DFT results

DFT (LDA) gives CsKPdH2 [I4mm] (remark: doubtful: it includes the strain energy of another functional's geometry) a formation energy of -0.28 eV per atom.
MACE-MPA-0 (machine-learned potential) gives La$_3$CrAlS$_7$ [P6$_3$] a formation energy of -1.72 eV per atom.
DFT-HSE06 gives TiRhCu$_2$ [I4/mmm] (remark: doubtful: it includes the strain energy of another functional's geometry) a formation energy of -0.44 eV per atom.
MS1 gives Ti$_2$Co$_5$Ag$_3$ [P3m1] (remark: doubtful: it includes the strain energy of another functional's geometry) a formation energy of 0.21 eV per atom.
DFT-PBEsol predicts that ordered Cd$_{0.2}$Hg$_{0.8}$Se$_{0.2}$S$_{0.8}$ [P1] has a formation energy of -0.26 eV per atom.
rSCAN predicts that Fe6Co4PtNi [P4mm] (remark: doubtful: it includes the strain energy of another functional's geometry) has a formation energy of -0.18 eV per atom.
DFT-PBEsol predicts that Ta2W [Cmcm] has a formation energy of -0.07 eV per atom.
As measured, Ba2SiO4 (Pnma) has a formation enthalpy of -2287.8 kJ/mol (298 K). SCAN+rVV10 gives orthorhombic Ba$_2$SiO$_4$ (remark: doubtful: it includes the strain energy of another functional's geometry) a formation energy of -3.38 eV per atom.
SevenNet-l3i5 (machine-learned potential) predicts that Ta$_2$SnSe$_4$ [Imm2] has a formation energy of -0.69 eV per atom.
r2SCAN+rVV10 predicts that Cs$_2$SrPb$_2$Se$_4$ [C2/m] (remark: doubtful: it includes the strain energy of another functional's geometry) has a formation energy of -1.28 eV per atom.
MACE-MPA-0+D3(BJ) (machine-learned potential) predicts that Sr2Sb2O2Te3 [C2/m] has a formation energy of -1.48 eV per atom.
mBEEF predicts that ordered Ba$_{0.5}$Sr$_{0.5}$Ta$_{0.5}$Nb$_{0.5}$O$_3$ [F$\bar{4}$3m] has a formation energy of -3.07 eV per atom.
DFT-HSE06 gives an ultrathin sheet of AgP$_2$VS$_6$ (remark: not the ground state) a formation energy of -0.58 eV per atom.
DFT-PBEsol predicts that Pt$_3$Ni$_5$ [Cmmm] has a formation energy of -0.07 eV per atom.
DFT-HSE06 gives ordered Si$_{0.5}$Ge$_{0.5}$C$_2$N$_4$ [P$\bar{4}$3m] (remark: doubtful: two programs disagree under PBEsol) a formation energy of -0.01 eV per atom.
DFT-HSE06 predicts that RhAg$_7$ [Fm$\bar{3}$m] has a formation energy of 0.09 eV per atom.
DFT-HSE06 predicts that AgVF$_6$ [C2/m] (remark: doubtful: it includes the strain energy of another functional's geometry) has a formation energy of -2.43 eV per atom.
PET-OMat-S (machine-learned potential) predicts that Hf$_7$C$_2$N$_5$ [I4/mmm] has a formation energy of -1.62 eV per atom.
SevenNet-0 (machine-learned potential) gives RuCuO4 [P21/c] a formation energy of -0.71 eV per atom.
DFT-PBEsol predicts that ordered Mg$_{0.25}$Cd$_{0.75}$TaCu$_4$ [P$\bar{4}$3m] has a formation energy of 0.12 eV per atom.
r2SCAN+rVV10 gives Hf$_4$IrAs [P4/mcc] a formation energy of -0.79 eV per atom.
DFT-r2SCAN gives ZrIr [Cmcm] a formation energy of -0.98 eV per atom.
DFT-r2SCAN predicts that a sheet of Zr3VTe8 [R-3m] (1 layer) (remark: doubtful: it includes the strain energy of another functional's geometry) has a formation energy of -0.86 eV per atom.
optB86b-vdW gives Hf2N [P-3m1] (remark: doubtful: it includes the strain energy of another functional's geometry) a formation energy of -1.39 eV per atom.